We ran DFT-HSE06 on a neutral Co vacancy (site 1 of 3) in NbCoAl in Amm2 (36-atom cell, from the pure elements) (remark: doubtful: it includes the strain energy of another functional's geometry) and found that its defect formation energy is 1.80 eV. When the (001) face of Ca₃FeN₃ in Cmcm, No. 63 (9.9 Å film) is calculated with DFT-PBEsol, the work function is 2.95 eV.